Computed values

1. CsTlTe (P3m1), Hg substituting for Tl, 1 in 9: DFT (LDA) (remark: doubtful: it includes the strain energy of another functional's geometry) substitution energy E$_{sub}$ 0.5 eV
2. ordered Cd$_{0.5}$Zn$_{0.5}$O (Pna2$_1$), Ag atom occupying a Cd lattice site (AgCd), site fraction 1/8: MS1 total spin moment m$_s$ of the cell 1 Bohr magnetons, highest spin magnetic moment among all atomic sites 0.338 Bohr magnetons
3. Mg2RuGa (P63/mmc), Co substituting for Ru, 1 in 8: DFT-r2SCAN cell parameter a 4.300 Å, c 8.688 Å, average bond length at the dopant site (3 nearest neighbors) 2.414 Å, change in average atomic volume -0.727 %
4. HfTaNb$_4$N$_6$ (P$\bar{6}$m2), O atom occupying a N lattice site (ON) (next to 3 Nb and 3 Ta), site fraction 1/24: DFT-PBEsol density of electronic states g(E) within roughly 0.4 eV on either side of the Fermi level 0.214 states/eV per atom